Simulation summary

Task: estimate the r²SCAN+U result for Li4Ni5Co3O16 (Cm).
Answer: enthalpy of formation -1.25 eV per atom